compound & space group & system & theory & remark & result \\
\hline
CuBS$_2$ & I-42d & chromium-for-copper substitution & DFT-HSE06 & - & transition level ε(0/+1) measured from the VBM 1.15 eV; transition level ε(0/+1) measured down from the CBM 1.62 eV \\
Cd$_3$TeS$_2$ & Fdd2 & sulfur on the cadmium site, 16b position, fractional coordinates 0.02, 0.08, 0.51 & DFT-HSE06 & further charges may be stable & transition level ε(-2/-1) measured from the VBM 1.49 eV; transition level ε(-2/-1) measured down from the CBM 0.18 eV \\